Crystal  Space group  Method  Wavelength of the reflectance dip [nm]  Reflectivity at the dip [%]
trigonal Cs$_3$Ag$_2$CdBr$_9$  P$\bar{3}$m1  r2SCAN+rVV10  560  1